DFT results

compound; space group; functional; result
A-site-ordered perovskite CaCu3Ru4O12; -; DFT-r2SCAN; highest NQR line (O) 1.57 MHz
ScZrCoRu; P4mm, no. 99; DFT-r2SCAN; highest NQR line (Ru) 5.64 MHz
SrMgZn2In2; P-3m1; DFT-r2SCAN; highest NQR line (In) 40.9 MHz
Ba2MnTiO6; Fm-3m, no. 225; r2SCAN+U; highest NQR line (O) 1.65 MHz
cubic Ba2YTaO6; -; DFT-r2SCAN; highest NQR line (O) 0.165 MHz
Cs2LaGaCl6; Fm-3m, no. 225; r2SCAN+rVV10; highest NQR line (Cl) 2.33 MHz
Rb2CeTeO6; Fm-3m, no. 225; DFT-r2SCAN; highest NQR line (O) 2.17 MHz
Cs2AgGaCl6; Fm-3m, no. 225; r2SCAN+rVV10; highest NQR line (Cl) 16.0 MHz
BaTiTeO6; P-31c; DFT-r2SCAN; highest NQR line (O) 1.68 MHz
Ba2GdNbO6; Fm-3m, no. 225; DFT-r2SCAN; highest NQR line (O) 0.261 MHz
Ba2ScInO6; Fm-3m; DFT-r2SCAN; highest NQR line (O) 0.414 MHz
Ra2LuBiO6; Fm-3m, no. 225; DFT-r2SCAN; highest NQR line (O) 1.66 MHz
Tl4CaMn3F12; Im-3m, no. 229; r2SCAN+U; highest NQR line (Mn) 4.80 MHz
Ba2YTaS6; Fm-3m, no. 225; r2SCAN+rVV10; highest NQR line (S) 0.685 MHz
CaRh2O4; Fd-3m, no. 227; DFT-r2SCAN; highest NQR line (O) 1.05 MHz
Ag4MnCl6F; F-43m, no. 216; r2SCAN+U+rVV10; "highest NQR line (Cl) 14.3 MHz; field gradient Vzz (F) 0.00 ×10²¹ V/m²"
SrAg3Ti4O12; Im-3, no. 204; DFT-r2SCAN; "highest NQR line (Ti) 1.35 MHz; field gradient Vzz (O) 4.48 ×10²¹ V/m²; field gradient's asymmetry (O) 0.89; quadrupole coupling size (O) 2.77 MHz; highest NQR line (O) 0.746 MHz"
NaGdFeH6; F-43m, no. 216; DFT-r2SCAN; highest NQR line (H) 0.048 MHz
CoRh2O4; Fd-3m; r2SCAN+U; highest NQR line (O) 0.018 MHz
Cd3BeS4; P-43m, no. 215; DFT-r2SCAN; highest NQR line (S) 1.68 MHz
Sc2MgHfN; P4/mmm, no. 123; DFT-r2SCAN; highest NQR line (N) 0.266 MHz
TiTaWRu; P4mm, no. 99; DFT-r2SCAN; highest NQR line (Ru) 16.9 MHz
Cs2SrGeBr6; Fm-3m, no. 225; r2SCAN+rVV10; highest NQR line (Br) 58.1 MHz
Ag3(SeO4)F; P-43m, no. 215; DFT-r2SCAN; "highest NQR line (O) 3.11 MHz; field gradient Vzz (F) 0.00 ×10²¹ V/m²"